Computed values

the study of adsorption in HSE06+D4 (starting from r2SCAN's structures) run on HfTiAs (001) surface (space group I4/mmm, no. 139) finished: HSE06-D4 adsorption energy of NH = -0.77 eV, HSE06-D4 adsorption energy of N₂ = -1.07 eV, HSE06+D4 adsorption energy difference (NH minus N₂) = 0.30 eV
r²SCAN run on Nb₃B₄ (space group Immm, no. 71) finished: enthalpy of formation = -0.84 eV atom⁻¹
r²SCAN run on Ni2Si (space group I4/mmm), (101) surface, no spin finished: surface energy σ = 1.58 J m⁻²
RPBE run on Pd₄AuCd₃ (112) surface (space group Pmmm, no. 47) finished: E_ads(O) from RPBE = 1.61 eV, RPBE-calculated adsorption energy E_ads for CO = -0.95 eV, DFT-RPBE adsorption energy of atomic oxygen minus that of CO = 2.565 eV